First-principles data

WSSe (Cm), +1.5% axial strain in the [010] direction by PBE+D3(BJ) => largest S–ligand distance in the first coordination shell 2.423 Å, strain averaged over the two transverse directions -0.307 %